DFT results

1. WZnO$_{3}$ in R$\bar{3}$c, uniaxial [11$\bar{2}$0] strain of +0.5%: GGA-PBEsol mean transverse strain ε$_{trans}$ -0.228 %
2. Cu$_{2}$CaO$_{2}$ in I4$_{1}$/amd, uniaxial [110] strain of +1.6%: r2SCAN meta-GGA mean transverse strain ε$_{trans}$ -0.445 %
3. IGZO (InGaZnO$_{4}$) in R3m, uniaxial [11$\bar{2}$0] strain of +2.4%: GGA-PBE mean transverse strain ε$_{trans}$ -0.825 %
4. AlRuLa$_{2}$O$_{6}$ in I4/m, uniaxial [001] strain of +1.2%: GGA-PBE mean transverse strain ε$_{trans}$ -0.426 %